Computed values

At the r²SCAN+rVV10 level, a 2-atom Au cluster on Ru(0001), with a full layer of H in fcc hollows (most stable 3D or vertical isomer) shows a shortest Au-Au distance within the cluster of 2.49 Å, a shortest distance to a surface H atom of 2.08 Å, a net Bader charge on the cluster of -0.19 e, a net Hirshfeld spin moment on the cluster of 0.0 μB and an adhesion energy against the free cluster frozen in this shape (positive if bound) of 2.13 eV.